Calculated properties

## HgZn3S4 (I-42m), (103) surface
r2SCAN+rVV10 results
surface energy σ: 0.8 J/m^2

## Y2Zr2O7 (Fd-3m), (111) surface
r2SCAN meta-GGA results
surface energy σ: 1.0 J/m^2

## (110)-oriented Ti2Rh3Cu surface (No. 123)
r2SCAN meta-GGA results
surface energy σ: 2.0 J/m^2

## (001)-oriented PrCo2Ge2 surface (No. 139)
r2SCAN meta-GGA results
surface energy σ: 1.4 J/m^2

## (10-12)-oriented V2AlN surface (No. 194)
r2SCAN meta-GGA results
surface energy σ: 2.1 J/m^2

## (112)-oriented ZnNiGeO4 surface (No. 91)
r2SCAN meta-GGA results
surface energy σ: 1.5 J/m^2

## (31-42)-oriented PtTa11N12 surface (No. 155)
r2SCAN meta-GGA results
surface energy σ: 2.4 J/m^2

## GdZrCu4Si4 (P4/mmm), (112) surface
r2SCAN meta-GGA results
surface energy σ: 1.5 J/m^2

## Cu2CdSnTe2S2 (Fmm2), (001) surface
r2SCAN+rVV10 results
surface energy σ: 0.4 J/m^2

## (310)-oriented Ba2In2O5 surface (No. 46)
r2SCAN meta-GGA results
remark: may be polar
surface energy σ: 1.1 J/m^2

## Pd6Ag5Sb (Immm), (012) surface
r2SCAN meta-GGA results
surface energy σ: 1.3 J/m^2

## (103)-oriented stannite Cu2ZnSiTe4 surface
r2SCAN+rVV10 results
surface energy σ: 0.6 J/m^2

## (210)-oriented cubic antiperovskite La3AlN surface
r2SCAN+rVV10 results
surface energy σ: 1.2 J/m^2

## (111)-oriented Zr3Sn4Sb2 surface (No. 5)
r2SCAN meta-GGA results
surface energy σ: 1.0 J/m^2

## (001)-oriented La3Ga4Ge4 surface (No. 71)
r2SCAN+rVV10 results
remark: perhaps lowered by a distortion
surface energy σ: 0.8 J/m^2

## (211)-oriented Fe6AlSn surface (No. 123)
r2SCAN meta-GGA results
surface energy σ: 2.0 J/m^2